DFT results

Crystal	Space group	Theory	Result
Fe3Si	Pm-3n	r2SCAN meta-GGA	g(EF) 0.39 per eV per atom
PbSeO4	P21/c	r2SCAN meta-GGA	stiffness matrix element C11 111 GPa; stiffness matrix element C12 34.9 GPa; stiffness matrix element C13 32.6 GPa; stiffness matrix element C22 103 GPa; stiffness matrix element C23 40.5 GPa; stiffness matrix element C33 93.1 GPa
Cs4SrF6	R-3c	r²SCAN+SOC	valence-band spin splitting 0.00 meV; linear-in-k valence-band spin-splitting parameter 0.00 eV Å; conduction band spin-splitting energy 0.00 meV; linear spin-splitting coefficient of the conduction band 0.00 eV Å
C10H16BrN2O2S4Sb	P-1	r²SCAN+rVV10	average Br Bader charge -0.63 e
PbCrO3	Pm-3m	r²SCAN+U	modulus of the Cr atomic spin moment with SO coupling 1.96 μB; total spin magnetic moment with spin-orbit coupling 2.00 μB per formula unit
MgMn2F6	R-3	r²SCAN+U	volume per atom 15 A^3/atom
Ag3In2Ga	Cmcm	r2SCAN meta-GGA	width of the photon-energy range with hyperbolic dispersion 0.00 eV; average interband contribution to Im(ε) in the 800–2500 nm range 40
CsHgRhCl6	P312	r²SCAN+rVV10	E(VB) − E(VB−1) 0.00 eV
stannite Cu2CoGeS4	-	r2SCAN meta-GGA	average Cu Bader charge 0.55 e; average Co Bader charge 0.90 e; average Ge Bader charge 1.33 e; average S Bader charge -0.83 e
C17H13AgClN3S	P-1	r²SCAN+rVV10 shifted to the HSE06 gap	refractive index n (λ → ∞) 1.89; high-frequency dielectric constant 3.56; RI at 589 nm 1.95; birefringence Δn at long wavelengths 0.397; birefringence (λ = 589 nm) 0.454; V-number 19
LiBC2O4F2·2H2O	P21/c	r²SCAN+rVV10	magnitude of CQ(B) 0.464 MHz; frequency of the uppermost B NQR line 0.232 MHz
TaMn3	P3m1	r2SCAN meta-GGA	volume per atom 14 A^3/atom
CaYIr2Al	Imm2	r2SCAN meta-GGA	width of the photon-energy range with hyperbolic dispersion 0.00 eV; average interband contribution to Im(ε) in the 800–2500 nm range 29
MnH2Te2	C2/m	r²SCAN+rVV10	optical reflectivity R at 450 nm 26 %; optical reflectivity R at 550 nm 41 %; optical reflectivity R at 633 nm 32 %; optical reflectivity R at 650 nm 32 %
TiNi9Si2	P4/mmm	r2SCAN meta-GGA	calculated band gap 0.0 eV
SmUO4	R-3m	r²SCAN+U shifted to the HSE06 gap	RI at 589 nm (polarization ⊥ c) 2.24; n (E ∥ c, λ = 589 nm) 2.28
AgAu2GeSe4	I222	r²SCAN+rVV10	N(EF) including spin-orbit coupling 0.67 per eV per atom
Mg3Ni4Ga	I4/mmm	r2SCAN meta-GGA	volume per atom 13 A^3/atom
KLiPu2S4	Cmcm	r2SCAN meta-GGA	spontaneous magnetization 0.59 T
Tl4PbI6	Pbam	r²SCAN+rVV10 shifted to the HSE06 gap	a-axis refractive index at 589 nm 2.75; refractive index for 589 nm light polarised parallel to the b-axis 2.77; n (E ∥ c, λ = 589 nm) 2.74
CsYCu2Sb2	P-3m1	r²SCAN+rVV10	calculated band gap with SOC 0.00 eV
SrV4O8	C2/m	r²SCAN+U	spontaneous magnetization 0.39 T
Y2NiRhAl	Imm2	r2SCAN meta-GGA	Re εr at 633 nm wavelength -3.3; absorptive part ε2 of the complex permittivity for 633 nm light 16
ScNi9Al2	P4/mmm	r2SCAN meta-GGA	log-log slope of magnetic moment versus volume 1.15; modulus of hydrostatic compression 187 GPa